{"formula": "monoclinic SnIrTe", "sg": "P2_1/c", "case": "biaxially strained by -3% in the (001) plane", "xc": "HISS+SOC", "volume [Å³/atom]": 21.1}